Calculated properties

Formula & Space group & System & Theory & ΔV/V0 [%] \\
\hline
zircon-type ZrSiO4 & - & at a pressure of 10 GPa & GGA-PBEsol & -4.052 \\
white tin (Sn) & - & at a pressure of 4 GPa & GGA-PBEsol & -5.930 \\
CdZnS2 & P-4m2 & at 1 GPa & GGA-PBEsol & -1.389 \\
lutetium gold germanide LuAuGe & P6_3mc & at a pressure of 4 GPa & GGA-PBEsol & -3.417 \\
PbSb2O6 & P-31m & at 3 GPa & GGA-PBEsol & -3.047 \\
potassium sodium copper oxide KNa2CuO2 & I4mm & at a pressure of 12 GPa & r2SCAN meta-GGA & -18.58 \\
rhombohedral Sb & R-3m & at 0.5 GPa & GGA-PBEsol & -1.160 \\
GaBP2 & P3m1 & at 1.5 GPa & GGA-PBEsol & -1.309 \\
CaZn2Sb2 & P-3m1 & at 6 GPa & r2SCAN meta-GGA & -9.221 \\
ZrSiC2 & R3m & at 5 GPa & r2SCAN meta-GGA & -2.841 \\
LaOCl & P4/nmm & at 4.5 GPa & GGA-PBEsol & -4.836 \\
rutile IrO2 & - & at a pressure of 9 GPa & GGA-PBEsol & -2.837 \\
Ruddlesden-Popper Sr2TiO4 & I4/mmm & at 2 GPa & GGA-PBEsol & -1.383 \\
gallium aluminum nitride GaAlN2 & P4/mmm & at a pressure of 10 GPa & GGA-PBEsol & -3.657 \\
cesium sodium sulfide CsNaS & P4/nmm & at a pressure of 0.5 GPa & GGA-PBEsol & -1.998 \\
2H-SiC & P63mc & at 20 GPa & GGA-PBEsol & -7.442 \\
Zn2SeTe & P-4m2 & at a pressure of 6 GPa & GGA-PBEsol & -8.276 \\
defect chalcopyrite CdGa2S4 & I-4 & at a pressure of 6 GPa & GGA-PBEsol & -10.67 \\
NbSiAs & P4/nmm & at 2 GPa & GGA-PBEsol & -1.168 \\
B2NP & P3m1 & at a pressure of 4.5 GPa & r2SCAN meta-GGA & -1.922 \\
B2PSb & P-4m2 & at a pressure of 4 GPa & GGA-PBEsol & -2.819 \\
alpha-KHF2 & - & at a pressure of 4 GPa & GGA-PBEsol & -9.899 \\
AlB2-type HfB2 & P6/mmm & at 10 GPa & GGA-PBEsol & -3.517 \\
hcp Cd & - & at a pressure of 1 GPa & r2SCAN meta-GGA & -1.925 \\